Ru in Fm$\bar{3}$m, #225, under hydrostatic tension | RPBE (remark: past the first instability in r2SCAN) | negative pressure −P at an average linear strain of 4%: 25.5 GPa | negative pressure −P at an average linear strain of 6%: 32.8 GPa | negative pressure −P at an average linear strain of 8%: 37.5 GPa | negative pressure −P at an average linear strain of 10%: 40.3 GPa | negative pressure −P at an average linear strain of 12%: 41.6 GPa | negative pressure −P at an average linear strain of 14%: 41.8 GPa
WC in P$\bar{6}$m2, #187, WC-type structure, under hydrostatic tension | r2SCAN meta-GGA (remark: past the first instability in r2SCAN) | negative pressure −P at an average linear strain of 12%: 65.0 GPa | negative pressure −P at an average linear strain of 14%: 66.6 GPa | negative pressure −P at an average linear strain of 16%: 66.8 GPa | negative pressure −P at an average linear strain of 18%: 66.1 GPa | negative pressure −P at an average linear strain of 20%: 64.6 GPa